CrMnB$_{3}$ (#63) | r²SCAN | Cr-3d N(E$_{F}$) per eV per Cr atom 0.89 | Mn-3d N(E$_{F}$) per eV per Mn atom 0.58 | B-2p N(E$_{F}$) per eV per B atom 0.071